DFT results

Mn7Rh2AgO12 [C2] / PBE+U / cell volume per atom: 12.0 Å3/atom
IrRuCl<sub>6</sub>, 2D sheet, uniaxial ε = +2% along the shortest lattice translation / PW91 / electronic density of states near the Fermi level (within about 0.2 eV): 0.866 states/eV per atom / spin polarisation near the Fermi level: -92.79 % / maximum local spin moment: 0.681 μB
cubic SnSi<sub>3</sub>C<sub>4</sub> [P-43m], ε_[111] = +1.6%, uniaxial / DFT-LDA / calculated bandgap: 1.66 eV
rhombohedral CdGeO<sub>3</sub> [R-3c], ε<sub>biax</sub> = -1% in the (0001) plane / r2SCAN meta-GGA / harmonic mean of the directional hole effective masses: 1.869 m_0 / strain energy per atom: 3.427 meV/atom / average in-plane stress (tensile positive): -5.078 GPa